Calculated properties

PBEsol ΔSCF on r²SCAN+rVV10 geometries gives a Hf atom (in C11H24HfN3; bonded to 3 N and 5 C, and to 2 O of the surface) of reacted HfCp(NMe2)3 (split into C9H17HfN2 (on O) and C2H7N (with H from the slab, with no bond to the surface)) on amorphous HfO2 with 6.7 OH per nm² (coverage 0.84 per nm²) (remark: not checked against measurements; one small patch, and a learned potential made the glass; other products may be lower; less sure for a transition metal in a compound) a core-level Hf 4f7/2 binding-energy shift (relative to Hf bonded to 3 N and 5 C in gaseous HfCp(NMe2)3) of -0.57 eV.
r²SCAN ΔSCF on r²SCAN+rVV10 geometries predicts that a Hf atom (in a molecule with no bond to the surface; bonded to 3 N and 5 C) of intact adsorbed HfCp(NMe2)3 on SiO2 (amorphous, 4.1 surface OH per nm²) (adsorption density 0.69 nm⁻²) (remark: not checked against measurements; one small patch, and a learned potential made the glass; the surface is metastable, as it has a lower form; at best metastable, as a reacted form is lower; less sure for a transition metal in a compound) has a core-level Hf 4f7/2 binding-energy shift (relative to Hf bonded to 3 N and 5 C in gaseous HfCp(NMe2)3) of 0.89 eV, an initial-state part of the Hf 4f7/2 shift (relative to Hf bonded to 3 N and 5 C in gaseous HfCp(NMe2)3) of 1.44 eV and a final-state (screening) part of the Hf 4f7/2 shift (relative to Hf bonded to 3 N and 5 C in gaseous HfCp(NMe2)3) of -0.55 eV.